Simulation summary

SrGe3S4 (space group Pm) (at 600 K) was studied in DFT-r2SCAN, where its lattice thermal conductivity equals 1.0 W/(m K), its isotopically pure lattice thermal conductivity equals 1.0 W/(m K), its lattice thermal conductivity in 100 nm grains equals 0.92 W/(m K), its lattice thermal diffusivity equals 0.55 mm²/s, its isochoric heat capacity equals 1.82 MJ/(m³ K) and its heat capacity weighted anharmonic linewidth percent of frequency equals 6.8.

Within DFT-r2SCAN, La2SiO4Se (space group Pbcm) (at 300 K) is found to have a lattice thermal conductivity of 2.2 W/(m K), an isotopically pure lattice thermal conductivity of 2.2 W/(m K), a lattice thermal conductivity in 100 nm grains of 1.7 W/(m K), a lattice thermal diffusivity of 1.1 mm²/s, an isochoric heat capacity of 1.96 MJ/(m³ K) and a heat capacity weighted anharmonic linewidth percent of frequency of 1.9.

Sr2ErRuO6 double perovskite (at 300 K) was studied in DFT-r2SCAN, where its lattice thermal conductivity equals 3.3 W/(m K), its isotopically pure lattice thermal conductivity equals 3.4 W/(m K), its lattice thermal conductivity in 100 nm grains equals 2.6 W/(m K), its lattice thermal diffusivity equals 1.3 mm²/s, its isochoric heat capacity equals 2.50 MJ/(m³ K) and its heat capacity weighted anharmonic linewidth percent of frequency equals 2.7.

Within DFT-r2SCAN, M-europium tantalate (at 300 K) is found to have a lattice thermal conductivity of 5.6 W/(m K), an isotopically pure lattice thermal conductivity of 5.6 W/(m K), a lattice thermal conductivity in 100 nm grains of 4.0 W/(m K), a lattice thermal diffusivity of 2.2 mm²/s, an isochoric heat capacity of 2.52 MJ/(m³ K) and a heat capacity weighted anharmonic linewidth percent of frequency of 2.2.

spinel Y2MgS4 (at 600 K) was studied in DFT-r2SCAN, where its lattice thermal conductivity equals 4.0 W/(m K), its isotopically pure lattice thermal conductivity equals 4.0 W/(m K), its lattice thermal conductivity in 100 nm grains equals 2.6 W/(m K), its lattice thermal diffusivity equals 2.4 mm²/s, its isochoric heat capacity equals 1.64 MJ/(m³ K) and its heat capacity weighted anharmonic linewidth percent of frequency equals 2.5.

Within DFT-r2SCAN, LiSmEu2O4 (space group Pnma) (at 600 K) is found to have a lattice thermal conductivity (a) of 1.2 W/(m K), a lattice thermal conductivity (b) of 2.2 W/(m K) and a lattice thermal conductivity (c) of 1.2 W/(m K).

Within DFT-r2SCAN, Ca2Hf7O16 (space group R-3) (at 300 K) is found to have a lattice thermal conductivity (a) of 4.7 W/(m K), a lattice thermal conductivity (b) of 4.7 W/(m K) and a lattice thermal conductivity (c) of 4.5 W/(m K).

Within DFT-r2SCAN, RbTlO2 (space group R-3m) (at 300 K) is found to have a lattice thermal conductivity (a) of 4.6 W/(m K), a lattice thermal conductivity (b) of 4.6 W/(m K) and a lattice thermal conductivity (c) of 3.1 W/(m K).

Within DFT-r2SCAN, PrZr2F11 (space group Ibam) (at 300 K) is found to have a lattice thermal conductivity (a) of 1.4 W/(m K), a lattice thermal conductivity (b) of 1.4 W/(m K) and a lattice thermal conductivity (c) of 0.83 W/(m K).

Within r2SCAN+U, NiGa2GeO6 (space group C2/c) (at 600 K) is found to have a lattice thermal conductivity of 9.6 W/(m K), an isotopically pure lattice thermal conductivity of 9.7 W/(m K), a lattice thermal conductivity in 100 nm grains of 5.8 W/(m K), a lattice thermal diffusivity of 2.6 mm²/s, an isochoric heat capacity of 3.64 MJ/(m³ K) and a heat capacity weighted anharmonic linewidth percent of frequency of 2.1.

RhAsSe (space group P213) (at 300 K) was studied in DFT-r2SCAN, where its lattice thermal conductivity equals 27 W/(m K), its isotopically pure lattice thermal conductivity equals 29 W/(m K), its lattice thermal conductivity in 100 nm grains equals 14 W/(m K), its lattice thermal diffusivity equals 12 mm²/s, its isochoric heat capacity equals 2.15 MJ/(m³ K) and its heat capacity weighted anharmonic linewidth percent of frequency equals 0.16.

Within r2SCAN+rVV10, RbKZn2Sb2 (space group P-3m1) (at 300 K) is found to have a lattice thermal conductivity (a) of 3.5 W/(m K), a lattice thermal conductivity (b) of 3.5 W/(m K) and a lattice thermal conductivity (c) of 0.91 W/(m K).